DFT results

Crystal, Space group, Method, Density of states at the Fermi level [per eV per atom]
tetragonal YFeRuB2, "I-4m2, No. 119", r2SCAN meta-GGA, 0.48
cubic HfTaMoIr, "F-43m, No. 216", r2SCAN meta-GGA, 0.20
full-Heusler Ni2TiSn, -, r2SCAN meta-GGA, 0.58
orthorhombic MnRhP2, "Pmc21, No. 26", r2SCAN meta-GGA, 0.38
tetragonal La5Ag4Ga, "P4/mmm, No. 123", r2SCAN meta-GGA, 0.76
tetragonal NbNiRhPt, "I-4m2, No. 119", r2SCAN meta-GGA, 0.79
monoclinic Hf8Co2Pt, "C2/m, No. 12", r2SCAN meta-GGA, 0.55
rhombohedral Ag6ZnF12, "R-3, No. 148", r2SCAN meta-GGA, 0.36
tetragonal Ni15Sb4As, "P4/mmm, No. 123", r2SCAN meta-GGA, 0.88
Cu2IrO5, C2/c, r2SCAN meta-GGA, 0.41
monoclinic Sr2Al2Si3, "C2/m, No. 12", r2SCAN meta-GGA, 0.36
tetragonal NaPd2Ge2, "I4/mmm, No. 139", r2SCAN meta-GGA, 0.37